{"formula": "InGaZnO4 in the amorphous phase", "case": "O atom (bonded to 2 In and 1 Ga; 3.42 Å from the defect) at an O vacancy holding two H (charge 0; as two H on metals; the missing O was bonded to 1 In and 2 Ga; nearest metals Ga at 2.0 Å, Ga at 2.0 Å, In at 2.4 Å, Zn at 2.9 Å and Zn at 3.0 Å)", "xc": "HSE06 on r2SCAN geometries", "remark": "such values missed their lab check; a learned potential made the glass", "electric quadrupole coupling constant C_Q of the O-17 nucleus [MHz]": 4.14}